DFT results

## gas-phase reaction SiMe4 + NH3 → SiMe3(NH2) + CH4
PBE0-D3(BJ) results
modulus of the imaginary harmonic frequency of the transition structure: 793 1/cm
transition-state N-H bond length (bond being broken): 1.117 Å
transition-state Si-C bond length (bond being broken): 2.455 Å
r‡(C···H), forming: 1.634 Å
r‡(Si···N), forming: 1.907 Å

## gaseous AlCl3(AsH3), name: (arsine)trichloroaluminium
B2GP-PLYP-D3(BJ)//ωB97X-D3(BJ) results
remark: not checked against measurements; DFT may falsely share the charge between the ion's pieces
adiabatic ionisation energy (cation relaxes to weakly associated fragments): 9.76 eV

## amorphous multicomponent oxide with In, Ga and Zn cations in a mole ratio of 10:1:1, Ga atom (bonded to 4 O; to 5 O without the defect; 2.35 Å from the defect) at an O vacancy holding two H (charge +2; as one H on metal and a hydroxyl; the missing O was bonded to 2 In, 1 Ga and 1 Zn; nearest metals In at 2.1 Å, Zn at 2.2 Å, In at 2.2 Å, Ga at 2.4 Å and Ga at 3.7 Å)
LAK on r2SCAN geometries results
remark: such values missed their lab check; a learned potential made the glass
C_Q (e²qQ/h) of ⁷¹Ga: 17.8 MHz

## amorphous multicomponent oxide with In, Ga and Zn cations in a mole ratio of 2:1:3, Ga atom (bonded to 5 O; to 4 O without the defect; 2.68 Å from the defect) at an O vacancy (charge +2; the missing O was bonded to 1 In, 1 Ga and 2 Zn; nearest metals Zn at 1.8 Å, In at 2.1 Å, Zn at 2.5 Å, Ga at 2.7 Å and Zn at 3.1 Å)
LAK on r2SCAN geometries results
remark: such values missed their lab check; a learned potential made the glass; includes a lasting rearrangement of the glass
C_Q (e²qQ/h) of ⁷¹Ga: 24.2 MHz